Simulation summary

| Compound | Symmetry | Theory | Remark | Formation energy referenced to the Cm phases of MgCd$_{5}$S$_{4}$Te$_{2}$ and MgCd$_{5}$S$_{4}$Se$_{2}$ [meV/atom] |
|---|---|---|---|---|
| Cd$_{5}$MgS$_{4}$TeSe | Cm | LAK | doubtful: it includes the strain energy of another functional's geometry | 5.127 |